DFT results

SiH2I on NbSi2(10-12) with Si termination and an Cl precoverage of 9.1 per nm², slab area 1.53 × 10⁻¹⁴ cm² per cell by r2SCAN+rVV10//rev-vdW-DF2 (remark: the same calculation in rev-vdW-DF2 missed its lab check on clean surfaces; the surface itself rearranges; the layer rearranges into a higher form than its reference, and a lower one may exist; a bond is so stretched that an adsorbate may be little more than its pieces; the layer has a lower arrangement that the search missed; the search may have missed a lower arrangement of the layer; may include a further rebuilding of the surface; the clean surface was searched harder than the layer) → coverage-induced change in adsorption energy from the clean surface (positive if weaker) 1.19 eV
SiH2I2 adsorbed on Ni/Si-terminated NiSi(111) precovered with 1.9 Me-amd per nm², 1.54 nm² cell, Me-amd: N,N'-dimethylacetamidinate by RPBE//rev-vdW-DF2 (remark: the same calculation in rev-vdW-DF2 missed its lab check on clean surfaces; a pose with a barely broken bond is lower; an adsorbed state may be short-lived; it may split as it lands; the search may have missed a lower arrangement of the layer; the clean surface's cell may differ in width; it binds differently on the clean surface) → coverage-induced change in adsorption energy from the clean surface (positive if weaker) 0.14 eV